Calculations on an MFM capacitor at 0 V (ferroelectric: tetragonal P4mm KNbO3 (001), both electrodes: Rh (001)) (film 16 cation planes thick, NbO2/KO terminations (bottom/top), fcc Rh strained to the film, abrupt interfaces and a single domain, P pointing up, reached by spontaneous polarization reversal from down, plane 1 next to the bottom interface) with r2SCAN+rVV10 (remark: not checked against measurements) yield an out-of-plane polar cation–anion displacement in cation layer 13 of 0.15 Å, an out-of-plane polar cation–anion displacement in cation layer 14 of 0.08 Å, an out-of-plane polar cation–anion displacement in cation layer 15 of 0.17 Å and an out-of-plane polar cation–anion displacement in cation layer 16 of -0.19 Å.